DFT results

r2SCAN gives I$_{2}$Mg$_{2}$Se in Ibam, No. 72 a total magnetic moment per atom of 0.0 μB/atom.
r2SCAN+U predicts that Br$_{6}$FeNb in P1, No. 1 has a volume per atom of 31 A^3/atom.
DD-r2SCANH with spin-orbit coupling predicts that LiLuSiO4 in I-4 has a calculated band gap of 8.7 eV.
r2SCAN gives CrCsFeO$_{4}$ in P6$_{3}$, No. 173 a total magnetic moment per atom of 0.4 μB/atom.